Ba4Ca5 (I4/mmm)
functional: DFT (r2SCAN)
bulk modulus (K): 10.8 GPa

Sc$_3$PN (Cmcm, No. 63)
functional: DFT (r2SCAN)
bulk modulus (K): 123 GPa

Sc$_4$Ti$_3$O$_{12}$ (P1, No. 1)
functional: DFT (r2SCAN)
bulk modulus (K): 179 GPa

CoNb$_3$Se$_8$ (Pmm2, No. 25)
functional: r²SCAN+rVV10
bulk modulus (K): 37.2 GPa